{"formula": "VSe2", "sg": "P-6m2", "xc": "HSE06", "calculated layer band gap [eV]": 0.89}
{"formula": "GaS", "sg": "P-6m2", "xc": "HSE06", "calculated layer band gap [eV]": 3.27}
{"formula": "SbTe2", "sg": "P-3m1, trigonal", "xc": "r²SCAN+rVV10", "calculated layer band gap [eV]": 0.00}
{"formula": "Ca(OH)2", "sg": "P-3m1, trigonal", "xc": "HSE06", "calculated layer band gap [eV]": 5.20}